DFT results

hybrid DFT (HSE06) run on Hf3Cu [P4/mmm] finished: θ_D from elastic constants = 266.8 K
MACE-MPA-0 (machine-learned potential) run on BaMg2Sb4Sr3 [Cm, no. 8] finished: V/N = 35.5 Å³/atom